DFT results

Compound	Space group	Case	Theory	Remark	Result	experiment
K<sub>3</sub>Na<sub>2</sub>AlGe<sub>2</sub>S<sub>8</sub>	C2, no. 5	-	HSE	-	computed smallest valence-to-conduction band separation at the same k-point 3.83 eV	-
RaPrCuS<sub>3</sub>	Cmcm, no. 63	-	HSE	-	HSE06 maximum zone-center phonon frequency without the non-analytical term correction 314 cm⁻¹; HSE06 I<sub>IR</sub> of the most intense line 696 km/mol per formula unit; summed intensity of all IR-active modes per unit volume with the HSE06 hybrid functional 14.25 km/mol per Å³; fraction of the total IR intensity in the strongest line (HSE06) 32 %; HSE06 frequency of the most intense IR mode 166 cm⁻¹	-
ScRh4Zn3	R-3m	-	r2SCAN, from the Fermi surface	-	directionally averaged Drude plasma energy 5.23 eV	-
Be<sub>3</sub>P<sub>2</sub>	Ibam, no. 72	-	r2SCANh	-	computed E<sub>gap</sub> 1.75 eV	-
Rh<sub>6</sub>VO<sub>4</sub>(PO<sub>4</sub>)<sub>5</sub>	Amm2, no. 38	-	HSE	-	computed E<sub>gap</sub> 2.43 eV	-
AuGaO<sub>2</sub>	P6<sub>3</sub>/mmc, no. 194	-	HSE	-	computed smallest valence-to-conduction band separation at the same k-point 2.64 eV; computed energy gap including spin-orbit interaction 1.00 eV	-
LiRu7Rh4	P3m1	-	GGA-PBEsol	-	average volume per atom 13.4 Å^3/atom	-
In<sub>3</sub>AlGeSiAs<sub>4</sub>	Cm, no. 8	donors: 10, acceptors: 10, bias: 0.3	HSE06 with spin-orbit coupling, on the junction's k-mesh	-	computed junction material's electronic gap including spin–orbit effects 1.01 eV	-
NaTaO<sub>2</sub>	P-6m2, no. 187	-	r²SCAN	-	shear elastic modulus 110 GPa; Young modulus 271 GPa	-
Bi<sub>2</sub>MoTe<sub>2</sub>	Pmm2, no. 25	(010) surface	r2SCAN+rVV10	-	surface energy σ 0.22 J/m²	-
RbTaS2	P63/mmc, No. 194	-	r²SCAN	-	clamped-ion permittivity ε<sub>∞</sub> computed with the r2SCAN functional 10.07	-
RuSiSe	P2<sub>1</sub>/c, no. 14	-	r2SCAN+rVV10	-	ρ<sub>calc</sub> 7.06 g/cm³; formation energy with respect to competing phases 162 meV per atom; crystal binding energy relative to isolated atoms 5.17 eV per atom	-
C-type Lu<sub>2</sub>O<sub>3</sub>	-	-	G0W0 with the Bethe-Salpeter equation (from r2SCAN)	-	computed optical band gap (G0W0-BSE) 5.53 eV; lowest direct excitonic transition energy from G₀W₀ and the Bethe–Salpeter equation 5.53 eV; computed exciton binding energy E<sub>b</sub> accounted for in the optical band gap 0.36 eV	band gap 5.8 eV (cubic)
CaPt2AuB	Pmm2	-	r²SCAN	-	net magnetization 0.00 μB/atom	-
SOF<sub>2</sub>	Pmn2<sub>1</sub>, no. 31	(101) surface	r2SCAN+rVV10	may be polar	surface energy σ 0.21 J/m²	-
RhSiSe	P2<sub>1</sub>/c, no. 14	-	r2SCAN+rVV10, without spin-orbit coupling, at 300 K	-	conduction-band density of states effective mass 1.41 m₀; hole DOS mass 1.12 m₀	-
GeSi<sub>2</sub>	P-3m1, no. 164	-	HSE	-	computed smallest valence-to-conduction band separation at the same k-point 1.90 eV; computed energy gap including spin-orbit interaction 1.02 eV	-
dolomite-type SrSn(BO<sub>3</sub>)<sub>2</sub>	-	-	r²SCAN	-	ρ<sub>calc</sub> 4.51 g/cm³; formation energy with respect to competing phases -22 meV per atom; crystal binding energy relative to isolated atoms 6.04 eV per atom	-
CsSrAsO<sub>3</sub>	P2<sub>1</sub>3, no. 198	temperature: 300	HSE	-	largest principal value of the lattice thermal conductivity tensor at 300 K (HSE06, phonon BTE) 0.62 W/m·K; average isotopically pure lattice thermal conductivity at 300 K (BTE, HSE06) 0.62 W/m·K; proportion of heat-carrying phonon scattering due to 4-phonon interactions at 300 K (Peierls-Boltzmann equation, HSE06 hybrid functional) 15.9 %; HSE06 BTE mean free path Λ<sub>50</sub> at 50% thermal conductivity accumulation at 300 K 15.7 nm; BTE-calculated a-axis lattice thermal conductivity κ<sub>L</sub> at T = 300 K at the HSE06 level 0.62 W/m·K; lattice thermal conductivity along the b axis at 300 K from the Boltzmann transport equation with HSE06 0.62 W/m·K	-
Al<sub>2</sub>TiO<sub>5</sub>	P-1, no. 2	-	r²SCAN	-	net magnetization 0.00 μB/atom	-
Nb<sub>4</sub>Fe<sub>5</sub>Sb<sub>4</sub>	P-43m, no. 215	j: 0.2, double counting: fixed, bands: r2scan, kelvin: 600	r2SCAN+DMFT at 600 K with J = 0.2 eV and a fixed double counting	-	relative change in resistivity for a tenfold reduction in the assumed scattering rate 75 %	-
SmFeO<sub>3</sub>	R3c, no. 161	-	r2SCAN+U	-	ρ<sub>calc</sub> 7.21 g/cm³; formation energy with respect to competing phases 40 meV per atom	SmFeO3 (perovskite, Pnma): density 7.257 g/cm³ (from unit-cell volume)
CdIn2TiO6	R3	(2-1-16) surface	r²SCAN	-	surface energy σ 1.26 J/m²	-
MgV2O6	C2/c	temperature: 300	Boltzmann equation in PET-MAD, on a structure that the potential relaxed and DFT didn't	-	directionally averaged lattice contribution to the thermal conductivity at 300 K (MLFF + BTE) 1.38 W/m·K; maximum directional lattice thermal conductivity κ<sub>lat</sub> at T = 300 K (BTE with MLIP force constants) 1.50 W/m·K; lattice thermal conductivity along the least conductive direction at 300 K (BTE, machine-learned potential) 1.29 W/m·K; κ<sub>L</sub> anisotropy (max/min) at 300 K from the phonon BTE with an ML potential 1.17; isotropic average of κ<sub>l</sub> at 300 K in the absence of isotopic disorder (MLFF-based Boltzmann transport calculation) 1.38 W/m·K; MLIP-BTE average phonon linewidth normalized by frequency at 300 K 4.72 %	-
SmPd5Ag4	Cmmm, No. 65	pair: Ag Pd	a learned potential	-	lowest two-atom swap energy from a machine-learned potential (MLIP-relaxed cells, no DFT relaxation) 0.14 eV; machine-learned potential energy difference, lowest competing ordering minus the given structure, in cells relaxed by that potential and not by DFT (smallest cells, or any size if clearly below that structure) 12 meV per atom	-
YZr<sub>2</sub>N<sub>3</sub>	P4/nmm, no. 129	(001) surface	r²SCAN	-	surface energy σ 1.06 J/m²	-
Y<sub>2</sub>Ti<sub>3</sub>O<sub>9</sub>	P2<sub>1</sub>2<sub>1</sub>2<sub>1</sub>, no. 19	-	an optimally tuned hybrid (PBE-based, with a spin-orbit correction)	-	computed optimally tuned hybrid-functional separation between the lowest direct gap and the fundamental gap 0.04 eV	-
HfTaNb2	Fm-3m	-	r²SCAN	-	average volume per atom 18.9 Å^3/atom	-
RbSrBiO<sub>3</sub>	P2<sub>1</sub>3, no. 198	-	r²SCAN	-	net magnetization 0.00 μB/atom	-
ordered Ga<sub>0.2</sub>Al<sub>0.8</sub>P	Cmc2<sub>1</sub>, no. 36	temperature: 300, grain: 20	Boltzmann equation in r2SCAN+rVV10	-	κ<sub>l</sub>,avg (300 K, phonon BTE, r2SCAN) 39.63 W/m·K; lattice contribution to the thermal conductivity along the least conducting axis at 300 K, calculated by solving the BTE with the r²SCAN functional 33.29 W/m·K; max-to-min anisotropy ratio of the phonon thermal conductivity at 300 K from r²SCAN BTE calculations 1.35; mean relative phonon linewidth at 300 K (BTE, r2SCAN) 0.38 %; off-diagonal fraction κ<sub>OD</sub>/κ<sub>L</sub> at 300 K (BTE, r2SCAN) 0.70 %; average κ<sub>lat</sub> (r2SCAN+vdW, 300 K, grain size 20 nm) 5.7 W/m·K	-
Al4SbAs3	Pmn21	-	r2SCAN+rVV10	-	average volume per atom 24.2 Å^3/atom	-
ordered Hf<sub>0.75</sub>Zr<sub>0.25</sub>C	R-3m, no. 166	-	r²SCAN	-	average volume per atom 12.6 Å^3/atom	-